First-principles data

crystal & theory & remark & log10 of the rate constant in cm³ molecule⁻¹ s⁻¹ (100 °C, high-pressure limit) & log10 of the rate constant in cm³ molecule⁻¹ s⁻¹ (200 °C, high-pressure limit) & log10 of the rate constant in cm³ molecule⁻¹ s⁻¹ (300 °C, high-pressure limit) & log10 of the rate constant in cm³ molecule⁻¹ s⁻¹ (400 °C, high-pressure limit) \\
\hline
the gas-phase protolysis RuCl4 + HN(CH3)2 → Ru(N(CH3)2)Cl3 + HCl & transition-state theory with Eckart tunneling on PW6B95-D3(BJ)//ωB97X-D3(BJ) & the same calculation in ωB97M-V missed its lab check on rates; a ground state's spin is unsure & -17.0 & -16.4 & -15.9 & -15.5 \\